Calculated properties

Q: What does SOGGA give for Ni$_4$Cu$_3$Zn (100) (space group I4/mmm, no. 139) (d$_{slab}$ = 9.9 Å)?
A: The vacuum work function is 4.99 eV.

Q: What does PET-OMat-S (machine-learned potential) give for Ta$_2$Ge (101) (space group I4/mcm, no. 140) (d$_{slab}$ = 8.0 Å)?
A: The surface formation energy is 1.97 J/m2.

Q: What does HSEsol give for YAu$_2$ (001) (space group I4/mmm, no. 139) (d$_{slab}$ = 8.9 Å)?
A: The calculated VBM–CBM gap is 0.00 eV.

Task: estimate the HSEsol result for a 2D sheet of In$_2$GaTeSe$_2$.
Answer: calculated largest E$_g$ near the Fermi energy 2.101 eV and calculated energy gap between occupied and unoccupied states 2.101 eV

Q: What does r2SCAN+rVV10 give for the Li$_{\mathrm{Al}}$ defect in D0c Pt$_3$Al (sublattice concentration 1/8) (remark: doubtful: the cell's symmetry or starting geometry may have kept it from a lower structure)?
A: The density of states N(E) averaged over approximately E$_F$ ± 0.4 eV is 0.591 states/eV per atom.

Q: What does MS1 give for the Mg$_{\mathrm{Y}}^{0}$ defect in Mg$_2$YAu (space group F$\bar{4}$3m, no. 216) (32-atom supercell, referenced to the pure elements) (remark: doubtful: it includes the strain energy of another functional's geometry)?
A: The E$_f$ is 1.04 eV.

Q: What does r2SCAN meta-GGA give for the Vac$_{\mathrm{Ti}}^{0}$ defect in CaTiIr$_2$Ge (space group I$\bar{4}$m2, no. 119) (supercell of 25 atoms)?
A: The density of states N(E) averaged over approximately E$_F$ ± 0.4 eV is 0.575 states/eV per atom.

Task: estimate the r2SCAN meta-GGA result for Ti$_2$C (space group P$\bar{6}$2m, no. 189).
Answer: ρ$_{calc}$ 5.147 g/cm3, average nearest-neighbor distance 2.328 Å, unit-cell parameter a 6.111 Å, lattice parameter c 3.225 Å and average distance from C to its 9 nearest neighbors 2.381 Å

Q: What does rMS-RPBEl give for a 2D sheet of Ni$_3$GeTe$_2$ (space group P6$_3$/mmc, no. 194) (1-layer) (remark: doubtful: it includes the strain energy of another functional's geometry)?
A: The E$_f$ is -0.31 eV per atom.

Task: estimate the PET-OMat-S (machine-learned potential) result for the Rh$_{\mathrm{Sr}}$ defect in infinite-layer SrCuO$_2$ (space group P4/mmm, no. 123) (sublattice concentration 1/8).
Answer: ΔE$_{sub}$ 6.07 eV

Q: What does DFT (PBEsol) give for a thin (100)-oriented layer of TiFePt$_2$ (~8 Å slab cut parallel to {110} of the tetragonal parent structure, with Ni occupying the outermost Fe sites) (remark: doubtful)?
A: The magnetic moment is 0.26 Bohr magnetons per atom.

Task: estimate the r2SCAN+rVV10 result for LiCrBr$_4$ (space group P2/m, no. 10) (remark: doubtful).
Answer: directionally averaged hole effective mass (harmonic mean) 1.222 m₀

Task: estimate the PET-OMat-S (machine-learned potential) result for La2YMn4Sn4 (space group Immm) (remark: not the ground state).
Answer: B$_0$ 57 GPa

Q: What does optB88-vdW give for a neutral Pt-on-Sn antisite (next to 4 S and 2 Se) in SnPtS3Se (space group C2/m) (48-atom cell, from the pure elements) (remark: doubtful: it includes the strain energy of another functional's geometry)?
A: The E$_f$ is -0.01 eV.

Q: What does PET-MAD-S 1.6 (machine-learned potential) give for Rh$_2$AgGa$_2$ (space group P4/mbm, no. 127)?
A: The lowest optical phonon frequency at Γ (imaginary shown as negative) is 30.05 cm^-1.

Task: estimate the r2SCAN meta-GGA result for the Mn$_{\mathrm{Co}}^{0}$ defect in MnCo$_3$Se$_4$ (space group P$\bar{4}$3m, no. 215) (supercell of 32 atoms).
Answer: average nearest-neighbor outward relaxation at the defect site 0.095 Å and maximum host-atom displacement Δr$_{max}$ 0.133 Å